DFT results

Compound	System	Theory	Remark	Result
Si0.5Ge0.5(100)-(2×1), with one H on each dimer atom	etch step (*Ge)(*Si)GeF2 + HF(g) + H2O(g) → (*Si)GeF3 + *GeH + H2O(g) (HF breaking the Ge-Ge back bond, with H2O as the proton's relay; once the site has reacted with 1 HF), at the Ge that starts bonded to F at 1.75, F at 1.77, Si at 2.39 and Ge at 2.42 Å, whose 2.42 Å bond breaks, 1.22 nm² cell	HSE06-D3(BJ)//r²SCAN+rVV10 with a ωB97M-V cluster correction	not checked against measurements; one random arrangement of the alloy	energy change on co-adsorbing the two unreacted molecules (negative means bound) -0.89 eV; relative energy of the separated products (separated reactants = 0) -0.02 eV; E(adsorbed products) − E(separated reactants) -0.36 eV; desorption energy of the gas-phase product 0.34 eV
α-cristobalite SiO2(101) with 4.9 NH2 per nm²	etch step (*O)SiF3 + HF(g) + NH3(g) → *OH + NH3(g) + SiF4(g) (HF breaking the last Si-O back bond, with NH3 as the proton's relay; once the site has reacted with 2 HF), 1.63 nm² cell	RPBE//r²SCAN+rVV10	not checked against measurements; the surface is metastable, as it has a lower form	energy change on co-adsorbing the two unreacted molecules (negative means bound) -0.61 eV; relative energy of the separated products (separated reactants = 0) -0.17 eV; ΔEr for the most favorable site identified (isolated reactants → isolated products) -0.45 eV; E(adsorbed products) − E(separated reactants) -0.33 eV
H/Ge(100)-(2×1) with H-Ge-Ge-H dimers	etch step (*Ge)2Ge(OH)2 + H2O(g) + NH3(g) → (*Ge)Ge(OH)3 + *GeH + NH3(g) (H2O breaking the Ge-Ge back bond, with NH3 as the proton's relay; once the site has reacted with 1 H2O), supercell cross-section 1.28 nm²	rev-vdW-DF2//r²SCAN+rVV10	not checked against measurements	energy change on co-adsorbing the two unreacted molecules (negative means bound) -0.98 eV; relative energy of the separated products (separated reactants = 0) 0.35 eV; E(adsorbed products) − E(separated reactants) -0.16 eV; desorption energy of the gas-phase product 0.51 eV
β-Si3N4(0001) with 6.0 OH and 6.0 NH per nm²	etch step (*N)2(*NH)Si(OH) + HF(g) + NH3(g) → (*N)(*NH)SiF(OH) + *NH + NH3(g) (HF breaking the Si-N back bond (to *N), with NH3 as the proton's relay), 1.50 nm² cell	RPBE//r²SCAN+rVV10	not checked against measurements; a proton is already shared or passed in the adsorbed state; the surface is metastable, as it has a lower form	energy change on co-adsorbing the two unreacted molecules (negative means bound) -0.81 eV
GaAs (110) slab with every top Ga bonded to one OH and every top As to one H	etch step *Ga + *AsH + HF(g) + H2O(g) → *Ga-F + *AsH-H + H2O(g) (HF splitting its H-F bond over Ga and AsH, with H2O as the proton's relay), 1.35 nm^2 surface supercell	RPBE//r²SCAN+rVV10	not checked against measurements; the surface is metastable, as it has a lower form	total co-adsorption energy of the two molecules in the initial state, negative for binding -0.67 eV; ΔEr from isolated reactants to desorbed products 0.24 eV
Si(100)-(2×1) surface with one NH₂ and one H per dimer (all NH₂ on the same side of the dimer row)	etch step (*Si)2(*SiH)Si(NH2) + HF(g) + HF(g) → (*Si)2SiF(NH2) + *SiH2 + HF(g) (HF breaking the Si-Si dimer bond, with a second HF as the proton's relay), supercell cross-section 1.18 nm²	RPBE//r²SCAN+rVV10	not checked against measurements	energy change on co-adsorbing the two unreacted molecules (negative means bound) -0.94 eV; relative energy of the separated products (separated reactants = 0) -0.76 eV; ΔEr for the most favorable site identified (isolated reactants → isolated products) -0.83 eV; E(adsorbed products) − E(separated reactants) -0.95 eV; desorption energy of the gas-phase product 0.19 eV